compound & space group & case & method & remark & result \\
\hline
(101)-oriented alpha-cristobalite SiO₂ with a silanol number of 4.9 OH/nm2 (all single silanols) & - & reaction Mg-O-H* + InMe3 → Mg-O-InMe2* + CH4 (next cycle's ligand exchange; following O-H* + MgCp2 → O-Mg(C5H5)* + CpH and then O-Mg(C5H5)* + H2O → O-Mg(OH)* + CpH; the grafted Mg is bonded to two O and one OH of the surface), in-plane supercell area of 1.63 nm² & r2SCAN+rVV10 & the reference surface relaxed to a lower form; the starting fragment isn't quite the equation's & new In-O bond length in the product 2.18 Å \\
(0001) face of hexagonal-phase La₂O₃ after hydroxylation, with OH at an areal density of 10.0 nm⁻² & - & C atom (in C2H3O2; bonded to 2 O and C) of reacted acetic acid (split into C2H3O2 (on La) and H (on O)), θ = 0.83 nm⁻² & r2SCAN on r2SCAN+rVV10 geometries & one of several forms of this termination; the surface is metastable, as it has a lower form; other products may be lower & initial-state Bader charge of C (no core hole) 1.69 e \\
non-crystalline In-Zn oxide of metal composition In:Zn = 1:5 & - & O atom (bonded to 2 In and 3 Zn; 3.82 Å from the defect) at an O vacancy with one H 2.7 Å away (charge -1; as H on metal; the missing O was bonded to 4 Zn; the metals nearest to the vacant site are Zn at 1.6 Å, Zn at 1.7 Å, Zn at 1.7 Å, Zn at 2.8 Å and Zn at 3.1 Å) & HSE06 on r2SCAN geometries & such values missed their lab check; a learned potential made the glass; metals trap two of the electrons, and in HSE06 such forms are almost never as stable as charge +1 & ¹⁷O quadrupolar coupling constant C_Q -1.39 MHz \\
unmodified iridium (111) & - & ordered monolayer of the phosphonic acid C7H9O3P (R-PO(OH)2 → RPO3H* + ½ H2, R = benzyl), Γ = 5.24 molecules nm⁻², 2/cell & optB88-vdW on rev-vdW-DF2 geometries & this kind of calculation missed its lab check; such changes were mostly too negative; noisy by about 0.05 eV & WF shift vs. uncoated substrate -2.26 eV \\
Ru & #194 & ordered Mg-for-Ru substitution (1 per 16 Ru sites), neutral Ru₁₅Mg supercell, space group P6̄m2, uniaxial tension along [0001], all other stress components relaxed & r²SCAN & run without spin, though a magnetic state lies lower at the highest stress & strain energy at 1% tensile strain 1.9 meV/atom; strain energy at 2.5% tensile strain 11.8 meV/atom; strain energy at 5% tensile strain 44.5 meV/atom; strain energy at 7.5% tensile strain 92.8 meV/atom; strain energy at 10% tensile strain 150.5 meV/atom; strain energy at 12.5% tensile strain 211.9 meV/atom \\
proton bound to O at the head-to-tail 90° domain wall on (101) in tetragonal PbTiO3 & - & q = +1, defect at (x, y, z) = (0, 0.5, 0.5) in the nonpolar parent cell, 1 defect/89 Å² of DW & r2SCAN on r2SCAN+rVV10 geometries & not checked against measurements; a lower bound & E_b of the pristine domain wall (same wall area) 0.047 eV \\
pristine monoclinic HfO₂(001) & - & N atom (bonded to H and 2 Si; donating an H bond to O) of intact adsorbed SiMe3(NHSiMe3), θ = 0.95 nm⁻² & r2SCAN ΔSCF on r2SCAN+rVV10 geometries & its lab check passed, but had no case like this; the surface is metastable, as it has a lower form; at best metastable, as a reacted form is lower; a bond of the surface opens & BE(N 1s) relative to E_vac of the surface prior to adsorption (single-line experimental calibration) 402.85 eV \\
bare p(2x2) Ge(100) slab with buckled Ge–Ge dimers & - & band of the umbrella of CH3 bonded to N (2 modes per cell) at the reacting site after the step SiMe3(NMe2) → SiMe3* + NMe2*, in-plane cell area of 1.3 nm² & r2SCAN+rVV10 & the product may have lower forms & harmonic wavenumber of the lowest mode in the band 1417 cm^-1; highest harmonic normal-mode frequency within the band 1442 cm^-1 \\
Pd2Al3 & P-3m1 & O at a vacancy of Pd near Pd on Al's site, replacing one 1a Al atom & GGA-PBEsol & not checked against measurements; probably only metastable against splitting into two defects & formation energy referenced to interstitial O beside a vacancy on the 1an Al site -0.47 eV \\
bare 4H-SiC(112̄0) & - & reacted HCl (split into Cl (on Si) and H (on C)), θ = 0.93 nm⁻² & r2SCAN on r2SCAN+rVV10 geometries & other products may be lower & change in vacuum level on adsorption (after minus before) 0.10 eV \\
(100) ScF₃ at the fivefold site & - & ligand transfer F* + SiCl4 → Cl* + SiFCl3, which hands Cl to a top Sc atom (originally bonded to 5 F), surface area of 1.62 nm² per cell & rev-vdW-DF2//r2SCAN+rVV10 & r2SCAN+rVV10 missed its lab check on barriers; a more strongly bound state lies off this path & effective barrier including desorption, defined as the largest rise from any state to a later state 0.35 eV \\
amorphous In-Ga-Zn oxide (In:Ga:Zn = 10:1:1) & - & In atom (bonded to 6 O; 3.27 Å from the defect) at interstitial H (charge -1; as a hydroxyl; nearest metals In at 2.7 Å, In at 2.8 Å, Zn at 2.9 Å, In at 3.2 Å and In at 3.3 Å) & LAK on r2SCAN geometries & such values missed their lab check, which had only other elements; a learned potential made the glass; it may ionize in a larger cell; metals trap two of the electrons, and in HSE06 such forms are almost never as stable as charge +1 & ¹¹⁵In NMR quadrupolar coupling parameter C_Q 234 MHz \\